According to GGA-PBEsol, MgMn2Rh3 (P4/mmm) has a magnetic moment of 1.26 μ_B/atom.

At the HSE level, Fe₂Co₂Ni₅Au₃ (Cm, monoclinic) shows a magnetic moment of 1.28 μ_B/atom.

According to r²SCAN, the (010) surface of FeCoSi (Pnma) (7.4 Å film) has a magnetic moment of 1.20 μ_B/atom.

At the GGA-PBEsol level, CoPd₂Ni₅ (Immm, orthorhombic) shows a magnetic moment of 0.69 μ_B/atom.

According to r²SCAN, the (100) surface of MnPdP (P4/nmm) (7.3 Å film) has a magnetic moment of 1.09 μ_B/atom.

According to GGA-PBEsol, Cs₂RuCl₄Br₂ (I4/mmm, tetragonal) has a magnetic moment of 0.22 μ_B/atom.

According to GGA-PBEsol, the CrPt₅(110) surface (P4/mmm, tetragonal) (d_slab = 5.7 Å) (remark: doubtful: the cells may differ in a second way, such as a distortion that only some of them made, so their differences needn't come from the stated change) has a magnetic moment of 0.18 μ_B/atom.

At the GAM level, the CoNi₃Cu₂(110) surface (P4mm, tetragonal) (d_slab = 7.0 Å) shows a magnetic moment of 0.63 μ_B/atom.

At the HSE level, the CuTa₂O₆(100) surface (P-1, triclinic) (d_slab = 10.9 Å) (remark: not the ground state) shows a magnetic moment of 0.11 μ_B/atom.

According to HSE12, Co₂Pt₃NiCuAu (P-1, triclinic) has a magnetic moment of 0.73 μ_B/atom.

According to GGA-PBEsol, Y₄Mn₃Re₃Ni₂Si₈ (I-42m, tetragonal) has a magnetic moment of 0.24 μ_B/atom.

According to optPBE-vdW, MnNi₂Al₃ (P4/mmm, tetragonal) has a magnetic moment of 0.32 μ_B/atom.

At the HSE12s level, the Co₂Ge₃O₈(110) surface (C2/m, monoclinic) (d_slab = 14.7 Å) shows a magnetic moment of 0.46 μ_B/atom.

According to HSE, Eu2CN2Cl2 (C2/m) has a magnetic moment of 2.00 μ_B/atom.

According to r2SCAN+rVV10, the (11-20) surface of Fe2Co3Ni2 (R3m) (3.7 Å film) has a magnetic moment of 1.93 μ_B/atom.

According to GGA-PBEsol, MoRh2Co (I4/mmm) has a magnetic moment of 0.37 μ_B/atom.

At the HSE level, the HNiOCl(010) surface (R3m, rhombohedral) (d_slab = 4.9 Å) shows a magnetic moment of 0.50 μ_B/atom.

According to PBEsol+SOC, a slab cut parallel to the (100) plane of TaSiP (ca. 8 Å thick, in the ordered crystal's own setting, outermost Ta sites occupied by V) has a magnetic moment of 0.06 μ_B/atom.

According to r²SCAN, the Co₂AlSi(110) surface (Fm-3m, cubic) (d_slab = 3.9 Å) has a magnetic moment of 0.52 μ_B/atom.

At the DFT-LDA level, the USbS(100) surface (P4/nmm, tetragonal) (d_slab = 10.0 Å) shows a magnetic moment of 0.78 μ_B/atom.

According to rVV10, UCuPO (P4/nmm, tetragonal) has a magnetic moment of 0.50 μ_B/atom.

At the r2SCAN+rVV10 level, the Cr₂InCl₆(11-20) surface (P-31m, trigonal) (d_slab = 12.4 Å) shows a magnetic moment of 0.78 μ_B/atom.

At the HSE level, the NaCrSe₂(11-20) surface (R3m, rhombohedral) (d_slab = 9.3 Å) shows a magnetic moment of 0.75 μ_B/atom.

At the GGA-PBEsol level, the RuCo₂Ni₂Al₅(010) surface (Amm2, orthorhombic) (d_slab = 4.0 Å) shows a magnetic moment of 0.22 μ_B/atom.